First-principles data

We ran EAM (force field) on FeNi₂Pt (R-3m) and found that its bulk modulus is 162 GPa.
We ran GGA-PBE on Fe₂Ni₅Pt (Pmmm) (lattice parameters set to Fe₂CoNi₅ values) and found that its net magnetic moment is 1.18 μB/atom.
We ran rev-vdW-DF2 on a 2D form of S₄SnZr and found that its lowest optical phonon at the zone centre (negative if imaginary) is 14.14 cm⁻¹.
When BC₂P (Pmm2) is calculated with SevenNet-l3i5 (machine-learned potential) (remark: doubtful: it relaxed to a cell whose proportions differ from the given one's by over 8%), the formation energy is 0.27 eV/atom.
We ran r²SCAN on MoZrCN (P4/mmm) and found that its elastic constant C13 is 108.9 GPa, its elastic constant C33 is 520.0 GPa, its elastic constant C44 is 119.9 GPa, its Poisson's ratio (Hill average) is 0.253, its longitudinal speed of sound in a polycrystal is 8.120 km/s and its transverse speed of sound in a polycrystal is 4.669 km/s.
We ran GGA-PBEsol on Cl₃RbV (P6₃/mmc) (+2.25% (0001) biaxial strain, out-of-plane dimension fixed) and found that its net magnetic moment is 0.60 μB/atom.
We ran LAK on La₃Pt₂ (R-3) and found that its density of states within about 0.4 eV of the Fermi level is 0.892 states/eV per atom.
When ordered Sn₀.₅Si₀.₅O₂ (Cmmm) (-0.75% (001) biaxial strain) is calculated with PBEsol+D3(BJ), the energy relative to the unstrained cell is 1.425 meV/atom and the mean in-plane stress, positive in tension is -3.121 GPa.
We ran WC on ordered Sc₀.₅Al₀.₅N (P4/mmm) (+1.6% (110) biaxial strain, out-of-plane dimension fixed) and found that its mean electron effective mass is 0.23 m_e.
When ClH₂Na₂Sb (Pm) (external pressure of 3 GPa) is calculated with GGA-PBE, the mean electron effective mass is 0.13 m_e.
When W2MoO9 (Cmmm) (-1% biaxial strain in the (010) plane) is calculated with GGA-PBE, the volume is 15.0 Å³/atom.
We ran EAM (force field) on B2 nickel monoaluminide (-1.6% (111) biaxial strain) and found that its lowest optical phonon at the zone centre (negative if imaginary) is 317.0 cm⁻¹.